Calculated properties

[DFT-r2SCAN] Sc5Zr5Ga6 in Amm2, No. 38: D(E_F) = 0.73 per eV per atom
[DFT-r2SCAN] TiPdZn in Ama2, No. 40: D(E_F) = 0.42 per eV per atom
[DFT-r2SCAN] MoSb2 in C2/m, No. 12: D(E_F) = 0.32 per eV per atom
[DFT-r2SCAN] Ba4Ag2O in I4/mmm, No. 139: D(E_F) = 0.75 per eV per atom
[DFT-r2SCAN] Zr5In2Ge2 in Cmce, No. 64: D(E_F) = 0.54 per eV per atom
[DFT-r2SCAN] Ca5MgIn4 in P4/mmm: D(E_F) = 0.48 per eV per atom
[DFT-r2SCAN] SrAg4As2 in P42/mnm, No. 136: D(E_F) = 0.16 per eV per atom
[DFT-r2SCAN] Sr2RhCu3Sb4 in P-4m2, No. 115: D(E_F) = 0.36 per eV per atom
[DFT-r2SCAN] Ti5Ge2Sb in I4/mcm: D(E_F) = 0.93 per eV per atom
[DFT-r2SCAN] Mg6Pt5Ag in P2/m, No. 10: D(E_F) = 0.22 per eV per atom
[DFT-r2SCAN] Zr3NiRu2Ga3 in P-62m, No. 189: D(E_F) = 0.63 per eV per atom
[DFT-r2SCAN] Zr6PtAl2 in P-62m, No. 189: D(E_F) = 0.97 per eV per atom